Simulation summary

Within M08-HX, Si2N2O (Cmc21) (+1.2% shear strain between [100] and [001]) is found to have a theoretical energy band gap of 8.27 eV. Mn2UGe2 (I4/mmm, tetragonal) (+2.4% biaxial strain parallel to (001)) was studied in HLE17 (remark: doubtful), where its theoretical energy band gap equals 0.00 eV. As measured, unstrained Mn2UGe2 (ThCr2Si2 type, I4/mmm) has a band gap of 0 eV (a metal, no gap).